Computed values

Calculations on an In atom (bonded to 6 O; 3.59 Å from the defect) at interstitial H (charge -1; as H on metal; nearest metals Zn at 1.7 Å, In at 2.0 Å, Zn at 3.0 Å, In at 3.0 Å and Zn at 3.5 Å) in amorphous oxide with a metal composition of In:Ga:Zn = 2:1:3 with DFT (r2SCAN) (remark: such values missed their lab check, which had only other elements; a learned potential made the glass; usually not the lowest form at this charge) yield a ¹¹⁵In quadrupole coupling C_Q (eQV_zz/h) of 105 MHz and an EFG asymmetry parameter η of 0.52.